r2SCAN+rVV10//rev-vdW-DF2 run on HCOO adsorbed on the Ir(111) surface precovered with 2.9 × 10^14 CH2CHCH2/cm², 1.03 nm² cell (remark: the same calculation in rev-vdW-DF2 missed its lab check on clean surfaces) finished: formation energy w.r.t. H2O(g) + CH4(g) + H2(g) = 1.10 eV, coverage-induced change in adsorption energy from the clean surface (positive if weaker) = -0.03 eV
r2SCAN+rVV10//rev-vdW-DF2 run on CH3CHI adsorbed on Rh(111) precovered with 3.0 CH2CHCH2 per nm², 1.01 nm² cell (remark: the same calculation in rev-vdW-DF2 missed its lab check on clean surfaces; the layer rearranges into a higher form than its reference, and a lower one may exist; an adsorbed state may be short-lived; the slab's lower magnetic state isn't used) finished: formation energy w.r.t. CH4(g) + HI(g) + H2(g) = 0.91 eV